Computed values

| formula | symmetry | system | functional | result |
|---|---|---|---|---|
| tungsten molybdenum telluride (WMoTe$_4$) | Cm | +1.6% uniaxial deformation along [010], cell otherwise fixed | rev-vdW-DF2 | mean nearest-neighbour (NN) spacing 2.733 angstrom; distance from tungsten to the closest atom in its first coordination shell 2.731 angstrom; longest W bond length in the first coordination shell 2.746 angstrom |
| bismuth oxyselenide | I4/mmm | -4.5% uniaxial deformation along [001], cell otherwise fixed | HSE06@PBE | computed band gap E$_g$ 0.99 eV |
| barium zirconium titanium oxide (Ba$_2$ZrTiO$_6$) | Pmm2 | ε_[001] = +0.75%, uniaxial | PET-MAD-S 1.6 (machine-learned potential) | strain energy E$_s$ 0.440 meV atom⁻¹; axial stress under uniaxial loading (tensile positive) 1.319 GPa |
| WVSe$_3$Te | P3m1 | - | rev-vdW-DF2 | net spin moment 0.14 Bohr magnetons per atom |